Computed values

## Ga₂SeS [P6₃mc], (0001)-plane biaxial strain: -1%
PBEsol+D3(BJ) results
conduction-band effective mass: 0.47 mₑ